Calculated properties

HfZnPN [R-3m]; DFT (r2SCAN); enthalpy of formation: -1.08 eV atom⁻¹
Li3RhO3 [P-31c]; DFT (r2SCAN); crystal density: 4.56 g/cm³; E_hull (compound itself excluded from the hull): 36 meV per atom; E_coh: 4.30 eV atom⁻¹